DFT results

We ran DFT (PBEsol) on CoAgCu2Al6 in P3m1 (-1.6% uniaxial strain along [0001]) and found that its electronic density of states near the Fermi level (within about 0.2 eV) is 0.197 states/eV per atom and its uniaxial stress (tension positive) is -4.348 GPa.